Simulation summary

Q: What does PBEsol give for Sc substituting for Al at the Σ5 (310)[001] symmetric tilt grain boundary in L12 Al3Sc (0.95 solute atoms per nm²) (remark: not checked against measurements)?
A: The segregation energy from the same sort of site in bulk Al3Sc (negative if bound) (most stable site) is -1.27 eV.